At the transition-state theory on r2SCAN+rVV10 (no better than guessing on published processes) level, the initial uptake of (benzene)(1,3-cyclohexadiene)ruthenium after the inhibitor acetic acid (100 Pa; a full layer wherever it stays) on pristine Ru(0001) against a methylated amorphous SiO₂ model of SiOCH bearing 2.8 Si-CH₃ and 1.4 OH groups per nm² (precursor at 10 Pa) (remark: this method missed its lab check on sticking probabilities; first steps on ideal surfaces, not a film's selectivity; one patch of a glass that a learned potential made; the limits are for a further step that takes 1 s or no time; the slab may have a lower form; this approach missed its lab check on selectivity; uptake on Ru(0001) is rough; uptake on SiOCH is rough) shows a lower limit of the common logarithm of the Ru(0001)-to-SiOCH uptake-rate ratio at 150 °C of -11.1, a lower limit of the common logarithm of the Ru(0001)-to-SiOCH uptake-rate ratio at 250 °C of -8.3, a lower limit of the common logarithm of the Ru(0001)-to-SiOCH uptake-rate ratio at 350 °C of -6.6, an upper bound on log10 of the uptake-rate ratio, Ru(0001) to SiOCH, at 150 °C of -8.1, an upper bound on log10 of the uptake-rate ratio, Ru(0001) to SiOCH, at 250 °C of -3.3 and an upper bound on log10 of the uptake-rate ratio, Ru(0001) to SiOCH, at 350 °C of -0.2.